Computed values

Calculations on a Ga atom (bonded to 4 O; 3.91 Å from the defect) at an O vacancy (charge +2; the missing O was bonded to 2 In and 2 Zn; nearest metals Zn at 2.2 Å, In at 2.3 Å, In at 2.4 Å, Zn at 2.5 Å and Zn at 3.4 Å) in glassy InGaZnO4 with LAK on r²SCAN geometries (remark: such values missed their lab check; a learned potential made the glass) yield a quadrupole interaction constant C_Q of the ⁷¹Ga nucleus of 19.4 MHz.